compound	symmetry	functional	remark	result
trigonal MgZn₅S₄Te₂	P3m1, trigonal	r2SCAN	-	harmonic mean of the directional hole effective masses 0.431 m₀
hexagonal ordered Mg₀.₇₅Cd₀.₂₅O	P6̄m2, hexagonal	PBEsol	doubtful	harmonic mean of the directional hole effective masses 0.994 m₀
trigonal BiGaSeO₆	P312, trigonal	optB86b-vdW	-	harmonic mean of the directional hole effective masses 0.598 m₀
TaIrGe	F-43m	PBEsol	-	harmonic mean of the directional hole effective masses 0.653 m₀; GH 81.31 GPa; polycrystalline Young's modulus (Hill) 216.9 GPa; c11 295.2 GPa; c12 178.0 GPa